DFT results

[rev-vdW-DF2] Au1 Ge2 Sb1 Te5 [P3m1, no. 156], -2% (0001) biaxial strain: mean atomic volume = 27 A^3/atom
[rVV10] Cl1 Ga2 N1 [P3m1, no. 156]: calculated band gap E_g = 0.0 eV
[PET-OMat-S (machine-learned potential)] ordered Hf0.25Zr0.75N [P-6m2, no. 187], -2.25% (0001) biaxial strain: elastic strain energy = 20.86 meV per atom, avg. in-plane stress (+ = tension) = -12.55 GPa
[SCAN] Au1 Ge1 Sc1 [P6_3mc, no. 186]: calculated band gap E_g = 0.0 eV
[DFT (PBEsol)] ordered Hf0.5Ti0.5O2 [C2/m, no. 12], [010] axis strained uniaxially by +3%: elastic strain energy = 8.256 meV per atom, uniaxial stress (+ tensile, − compressive) = 7.115 GPa
[PBE+rVV10L] Ca2 Ge1 N4 Ti1 [I-4, no. 82]: calculated band gap E_g = 2.9 eV
[HSE06 hybrid DFT] WTe2, sheet: electron affinity = 3.5 eV
[WC] cubic CsPbF3 [Pm-3m], +2% biaxial strain in the (001) plane, other dimensions held (remark: without LO-TO splitting): highest phonon wavenumber at q = 0 (without LO–TO splitting) = 188 1/cm